{"formula": "O-precovered Mo(110) (10.7 O per nm²) with adsorbed OH", "case": "simulation cell of 1.12 nm² in the surface plane", "xc": "rev-vdW-DF2", "remark": "the layer has a lower arrangement that the search missed", "shortest O–Mo bond length between adsorbate and surface [Å]": 2.09, "O–H bond distance in the adsorbate [Å]": 0.98}
{"formula": "Hf(OtBu)4 adsorbed on bare β-Mo2N(001)", "case": "molecular adsorption, coverage 0.69 nm⁻²", "xc": "vdW-DF2", "remark": "the surface is metastable, as it has a lower form", "shortest bond from adsorbate O to surface Mo [Å]": 2.28}